{"compound": "gaseous SbH2(NiPr2)⁻", "system": "doublet, anion of: (diisopropylamido)dihydridoantimony", "method": "ωB97X-D3(BJ)", "remark": "the ion is at best metastable", "zero-point energy [eV]": 5.582}
{"compound": "alpha-quartz SiO2", "space_group": "P3221", "system": "As on Si's site next to Sn on Si's site, charge 0, spin 1/2, about C1 symmetry, nucleus: Si with 4 O at 1.60 to 1.63 Å, 3.18 Å from the atom with the most spin", "method": "DD-PBE0 on HSE06 geometries", "remark": "this charge is never the stable one", "net spin on the atom (in its Voronoi cell) [electrons]": 0.007}
{"compound": "alpha-Al2O3", "space_group": "R-3c", "system": "C on O's site next to Ca on Al's site, charge -1, spin 1, about C1 symmetry, nucleus: Al with 5 O at 1.87 to 2.03 Å and 1 C at 1.91 Å, 1.91 Å from the atom with the most spin", "method": "DD-PBE0 on HSE06 geometries", "quadrupole coupling eQVzz/h of ²⁷Al [MHz]": -13.5, "net spin on the atom (in its Voronoi cell) [electrons]": 0.009}
{"compound": "the reaction Si2H6* → SiH3SiH2* + H* on Si-terminated tetragonal WSi2(112) precovered with 18.5 W per nm²", "system": "1.24 nm² cell", "method": "RPBE//rev-vdW-DF2", "remark": "the surface itself rearranges; the layer is metastable; no saddle, as the path falls straight to the products; a reactant or product has no intact minimum; further bonds break past the saddle", "energy of the proposed path's top relative to the gas-phase reactant [eV]": -3.50}